Calculated properties

Q: What does r²SCAN give for BaPbFeBiO₆ [F4̄3m, no. 216] (spins alternating (111) planes) (remark: doubtful: it includes the strain energy of another functional's geometry)?
A: The energy relative to the ferromagnetic start is -205.3 meV per Fe atom.

Q: What does r²SCAN give for Fe₃Sn [P6₃/mmc, no. 194] (spins alternating (0001) planes) (remark: doubtful: it includes the strain energy of another functional's geometry)?
A: The energy relative to the ferromagnetic start is 267.8 meV per Fe atom.

Task: estimate the PW91 result for LaFe₃Si₂ [P6/mmm, no. 191] (no spin) (remark: doubtful: it includes the strain energy of another functional's geometry).
Answer: energy relative to the ferromagnetic start 103.3 meV per Fe atom

Task: estimate the LAK result for ScBiFe₂O₆ [R3, no. 146] (no spin) (remark: doubtful: it includes the strain energy of another functional's geometry).
Answer: energy relative to the ferromagnetic start 910.7 meV per Fe atom

Task: estimate the PBEsol+U result for Pb₂FeNbO₆ [Pmm2, no. 25] (spins alternating (001) planes) (remark: doubtful: it includes the strain energy of another functional's geometry).
Answer: energy relative to the ferromagnetic start -202.7 meV per Fe atom

Q: What does r²SCAN give for barium ferroniobate [Amm2, no. 38] (no spin) (remark: doubtful: it includes the strain energy of another functional's geometry)?
A: The energy relative to the ferromagnetic start is 1660 meV per Fe atom.

Q: What does LAK give for ZrFe4Al8 [I4/mmm] (no spin) (remark: doubtful: it includes the strain energy of another functional's geometry)?
A: The energy relative to the ferromagnetic start is 644.3 meV per Fe atom.